crystal  symmetry  system  method  remark  result
TiSi2  Fddd  randomly distributed Sb_Si substitutional defects, concentration 18% on the silicon sublattice, 11.9 per 100 sites overall, frozen ions, orientationally averaged  PBEsol + Kubo-Greenwood  the extrapolation to zero broadening is over 20% unsure  ρ_res 17.6 micro-ohm cm; concentration-normalised residual resistivity of the defects 1.5 μΩ cm per % of sites
SiF3N(CH3)2* → SiF2N(CH3)2* + F* on Si/Ti-terminated Ti5Si3(0001)  -  -  harmonic transition-state theory on r2SCAN+rVV10//rev-vdW-DF2  the same calculation in rev-vdW-DF2 missed its lab check on barriers; run without spin, with rev-vdW-DF2's change with spin added; the program warned about an electronic state; the barrier may be too low, as DFT didn't follow the whole path  log10 kf(200 °C) in s⁻¹ 11.2; log10 kf(300 °C) in s⁻¹ 11.5; log10 kf(400 °C) in s⁻¹ 11.7; log10(k_rev/s⁻¹) at 300 °C, per site at unit coverages -1.8; log10 of the reactive sticking probability at 300 °C 0.0